With derived from HSE06+D3, and from the Bethe-Salpeter equation (on r2SCAN's bands, from G0W0's gap), with any spin-orbit correction, we obtain for the hafnium titanium oxide HfTi3O8 (#8) (gap: G0W0) a first bright exciton energy with spin-orbit correction of 4.01 eV.
With derived from HSE06, and from the Bethe-Salpeter equation (on r2SCAN's bands, from G0W0's gap), with any spin-orbit correction, we obtain for Na3NbO4 (C2/c) a first bright exciton energy with spin-orbit correction of 5.15 eV.
Calculations on SiO4S (#62) (gap: G0W0) with derived from HSE06, and from the Bethe-Salpeter equation (on r2SCAN's bands, from G0W0's gap), with any spin-orbit correction yield a first bright exciton energy with spin-orbit correction of 6.27 eV.
Calculations on (BF3)(SOF2)(CF4)2 (P1) (gap: G0W0) with derived from HSE06, and from the Bethe-Salpeter equation (on r2SCAN's bands, from G0W0's gap), with any spin-orbit correction yield a first bright exciton energy with spin-orbit correction of 6.19 eV.
With derived from HSE06, and from the Bethe-Salpeter equation (on r2SCAN's bands, from G0W0's gap), with any spin-orbit correction, we obtain for Rb5Na2Er3IO3F15 (#156) (gap: G0W0) a first bright exciton energy with spin-orbit correction of 5.78 eV.
With derived from HSE06, and from the Bethe-Salpeter equation (on r2SCAN's bands, from G0W0's gap), with any spin-orbit correction, we obtain for Rb7Na3Er4IO3F21 (#160) a first bright exciton energy with spin-orbit correction of 5.86 eV.
Calculations on SrSbO3 (#148) (gap: G0W0) with derived from HSE06, and from the Bethe-Salpeter equation (on r2SCAN's bands, from G0W0's gap), with any spin-orbit correction yield a first bright exciton energy with spin-orbit correction of 3.03 eV.
With derived from HSE06, and from the Bethe-Salpeter equation (on r2SCAN's bands, from G0W0's gap), with any spin-orbit correction, we obtain for Al2GaCa3KGe3O14 (#8) (gap: G0W0) a first bright exciton energy with spin-orbit correction of 5.43 eV.
Calculations on TaBi2YBa4O12 (#146) with derived from HSE06, and from the Bethe-Salpeter equation (on r2SCAN's bands, from G0W0's gap), with any spin-orbit correction yield a first bright exciton energy with spin-orbit correction of 2.24 eV.
With derived from HSE06, and from the Bethe-Salpeter equation (on r2SCAN's bands, from G0W0's gap), with any spin-orbit correction, we obtain for WSnZnBaO6 (#160) a first bright exciton energy with spin-orbit correction of 3.48 eV.
Calculations on the barium tungsten sulfide BaWS4 (#88) with derived from HSE06, and from the Bethe-Salpeter equation (on r2SCAN's bands, from G0W0's gap), with any spin-orbit correction yield a first bright exciton energy with spin-orbit correction of 2.42 eV.
With derived from the Bethe-Salpeter equation (on r2SCAN's bands, from G0W0's gap), with any spin-orbit correction, we obtain for the potassium niobium oxide K3NbO4 (#13) (gap: G0W0) a first bright exciton energy with spin-orbit correction of 4.54 eV.
With the Bethe-Salpeter equation (on r2SCAN's bands, from G0W0's gap), with any spin-orbit correction, we obtain for the sodium calcium niobium oxide Na2CaNb4O8 (#189) (gap: G0W0) a first bright exciton energy with spin-orbit correction of 2.23 eV.
Calculations on the cesium sodium indium oxide Cs2Na3InO4 (#14) with the Bethe-Salpeter equation (on r2SCAN's bands, from G0W0's gap), with any spin-orbit correction yield a first bright exciton energy with spin-orbit correction of 3.92 eV.
Calculations on (BF3)(CF4)2(SeF4) (P1) (gap: G0W0) with derived from HSE06, and from the Bethe-Salpeter equation (on r2SCAN's bands, from G0W0's gap), with any spin-orbit correction yield a first bright exciton energy with spin-orbit correction of 5.86 eV.